DFT results

At the r2SCAN+rVV10 level, Au1 Rh1 Sn2 (P-3m1, No. 164) shows a volume of 20 Å³ per atom.